DFT results

When IrGe$_4$ (P3$_1$21) (at the r2SCAN equilibrium geometry) is calculated with PBEsol + Boltzmann transport with a constant mean free path (remark: not checked against measurements), the transverse orbital magnetoresistance Δρ/ρ (averaged over three axes, with field times mean free path at 100 T nm) is 2.2 %, the transverse orbital magnetoresistance Δρ/ρ (averaged over three axes, with field times mean free path at 1000 T nm) is 88 %, the longitudinal orbital magnetoresistance Δρ/ρ (averaged over three axes, with field times mean free path at 100 T nm) is 1.3 % and the longitudinal orbital magnetoresistance Δρ/ρ (averaged over three axes, with field times mean free path at 1000 T nm) is 38 %.

When a B-for-Al substitution in wurtzite AlN (net magnetization 1 μB (q = +1), 0 μB (q = 0)) is calculated with HISS (remark: from an extrapolated curve; such values missed their lab check), the relaxation energy (charge +1, from the geometry of charge 0) is 2.32 eV and the Huang Rhys factor (charge +1, from the geometry of charge 0) is 43.

We ran scalar-relativistic r²SCAN on an isolated Ti⁰–Cs⁰ atom pair (lowest-energy electronic solution found, vs. two non-interacting atoms) (remark: not checked against measurements; r2SCAN's free Ti atom has a configuration that isn't the lowest in CCSD(T)) and found that its interaction energy (1 Å apart) is 183.5 eV, its interaction energy (1.1 Å apart) is 122.2 eV, its interaction energy (1.2 Å apart) is 83.00 eV, its interaction energy (1.3 Å apart) is 56.93 eV, its interaction energy (1.4 Å apart) is 39.53 eV and its interaction energy (1.5 Å apart) is 27.54 eV.

When an unsaturated Si bond (backing atoms Ge, Ge, O) in the vicinity of the boundary between HfO$_2$/SiO$_2$ and Si$_{0.75}$Ge$_{0.25}$(001) constrained to the Si in-plane lattice parameter (0.4 Å into the Si0.75Ge0.25 from interface 4, the lower (001) face of Si0.75Ge0.25 against SiO2, total charge 0, reaction: Si-H + HF → Si-F + H2) is calculated with r²SCAN + harmonic transition-state theory (remark: one path at one site in one model; the products have a lower arrangement; only H's modes are counted; no tunnelling; not checked against measurements), the kinetic isotope effect on the reverse rate, hydrogen over deuterium (at 125 °C) is 1.9 and the kinetic isotope effect on the reverse rate, hydrogen over deuterium (at 400 °C) is 1.9.

We ran rev-vdW-DF2//r²SCAN+rVV10 on BH$_3$ adsorbed on H-terminated Si(100)-(2×1) with one H per dimer atom (adsorbed as the whole molecule, 0.85 per square nanometre) (remark: not checked against measurements) and found that its adsorption energy (against half a free B2H6 molecule) is 0.20 eV.

When *CH$_3$C(O)CHC(O)O → *CH$_3$C(O)CHCO + *O over Cu(111) is calculated with harmonic transition-state theory on rev-vdW-DF2 (remark: this method missed its lab check on barriers), the log10 of the forward rate constant in s⁻¹ (200 °C) is 1.1, the log10 of the forward rate constant in s⁻¹ (300 °C) is 3.3, the log10 of the forward rate constant in s⁻¹ (400 °C) is 4.9 and the log10 of the backward rate constant in s⁻¹ (300 °C, per site at unit coverages) is 10.5.

When the reaction Co(tmeda)Cl2(g) + 3 SiH4(g) → CoSi2(s) + tmeda(g) + SiCl2(g) + 6 H2(g) (tmeda: tetramethylethylenediamine) is calculated with optB88-vdW//rev-vdW-DF2 (remark: this method missed its lab check, putting depositions too far uphill), the electronic reaction energy is -0.83 eV, the reaction free energy with each gas at 1 bar (200 °C) is -3.30 eV, the reaction free energy with each gas at 1 bar (300 °C) is -3.75 eV and the reaction free energy with each gas at 1 bar (400 °C) is -4.21 eV.

When an O atom (neighbours Ga at 1.92 Å (which has 5 O), In at 2.15 Å (4 O), In at 2.16 Å (6 O), In at 2.31 Å (6 O); 2.29 Å from the defect) at an O vacancy holding one H (charge +1; as H on metal; the missing O was bonded to 3 In; nearest metals In at 1.9 Å, In at 2.2 Å, In at 2.8 Å, In at 3.3 Å and In at 3.6 Å) in amorphous In-Ga-Zn oxide (In:Ga:Zn = 10:1:1) is calculated with r²SCAN ΔSCF (remark: not checked against measurements; a learned potential made the glass; without the cell's charged background, about 0.2 eV higher per unit of positive charge), the core-level O 1s binding-energy shift (relative to its element's mean in the defect-free film) is 0.32 eV.

We ran RPBE on an iridium vacancy on the (311) face of fcc iridium (bigger slab supercell, 165 atomic sites, without reconstruction) (remark: not checked against measurements) and found that its formation energy (against the bulk) is 0.54 eV.

When the reaction [C5H7O2]* + HfCpCl3 → Cl* + [C5H7O2]Hf(C5H5)Cl2 (HfCpCl3 = trichloro(cyclopentadienyl)hafnium) at a full inhibitor layer of acetylacetone (enol) (bound by Hacac + NH2* → C5H7O2* + NH3; 3.4 per nm²) on a-Si$_3$N$_4$ surface bearing 4.3 NH$_2$ groups and 4.3 NH groups per nm² (1.16 nm² supercell) is calculated with ωB97M-V//r²SCAN+rVV10 (remark: not checked against measurements; from a constrained structure, not a true saddle; its edge-sharing tetrahedra may be unusually reactive; one patch of a glass that a learned potential made; the slab has a lower form), the transition-state energy (relative to the separated reactants) is 3.07 eV and the activation barrier (from the adsorbed state) is 4.25 eV.

We ran B2GP-PLYP-D3(BJ)//ωB97X-D3(BJ) on the gas-phase ion-pair formation e⁻ + AuF2 → AuF⁺ + F⁻ + e⁻ (remark: not checked against measurements; an electronic state is unsure) and found that its thermochemical threshold energy at 0 K is 10.57 eV.

We ran r²SCAN-D4//ωB97X-D3(BJ) on the gas-phase electron-impact dissociative ionization GeOBr$_2$ + e⁻ → O⁺ + GeBr$_2$ + 2e⁻ (remark: not checked against measurements) and found that its thermochemical threshold energy at 0 K is 17.21 eV.